{"formula": "zinc-blende CdTe", "sg": "F-43m", "xc": "HSE06 with spin-orbit coupling where it matters, averaged at 300 K, over all directions", "⟨m_h*⟩ (HSE06) [mₑ]": 0.52, "observed": "hole mass 0.66 m_e (zincblende)"}
{"formula": "ordered ZnTe0.75S0.25", "sg": "Pmm2, No. 25", "xc": "HSE06 with spin-orbit coupling where it matters, averaged at 300 K, over all directions", "⟨m_h*⟩ (HSE06) [mₑ]": 0.37}
{"formula": "CuAu-type In0.5Ga0.5As", "xc": "HSE06 with spin-orbit coupling where it matters, averaged at 300 K, over all directions", "⟨m_h*⟩ (HSE06) [mₑ]": 0.32}
{"formula": "Ag2BeSnS4", "sg": "I-42m", "xc": "HSE06 with spin-orbit coupling where it matters, averaged at 300 K, over all directions", "⟨m_h*⟩ (HSE06) [mₑ]": 0.93}
{"formula": "Ag3F6Zn", "sg": "P21/c, No. 14", "xc": "HSE06 with spin-orbit coupling where it matters, averaged at 300 K, over all directions", "remark": "without spin-orbit coupling", "⟨m_h*⟩ (HSE06) [mₑ]": 26.65}
{"formula": "AgCuGa2Se2Te2", "sg": "C2, No. 5", "xc": "HSE06 with spin-orbit coupling where it matters, averaged at 300 K, over all directions", "⟨m_h*⟩ (HSE06) [mₑ]": 0.42}
{"formula": "Ag2MgS4Si", "sg": "I-42m, No. 121", "xc": "HSE06 with spin-orbit coupling where it matters, averaged at 300 K, over all directions", "⟨m_h*⟩ (HSE06) [mₑ]": 1.34}
{"formula": "Ag2CdGeTe3Se", "sg": "Cm", "xc": "HSE06 with spin-orbit coupling where it matters, averaged at 300 K, over all directions", "⟨m_h*⟩ (HSE06) [mₑ]": 0.36}
{"formula": "As3In5Se3", "sg": "Pmm2, No. 25", "xc": "HSE06 with spin-orbit coupling where it matters, averaged at 300 K, over all directions", "⟨m_h*⟩ (HSE06) [mₑ]": 1.12}
{"formula": "BaGe2P2", "sg": "P42mc, No. 105", "xc": "HSE06 with spin-orbit coupling where it matters, averaged at 300 K, over all directions", "⟨m_h*⟩ (HSE06) [mₑ]": 0.35}
{"formula": "As2Ge", "sg": "Pbam, No. 55", "case": "carriers: holes", "xc": "HSE06 with spin-orbit coupling where it matters, averaged at 300 K, over all directions", "⟨m_h*⟩ (HSE06) [mₑ]": 0.58}
{"formula": "Ag2HgSiTe4", "sg": "I-4, No. 82", "case": "carriers: holes", "xc": "HSE06 with spin-orbit coupling where it matters, averaged at 300 K, over all directions", "⟨m_h*⟩ (HSE06) [mₑ]": 0.52}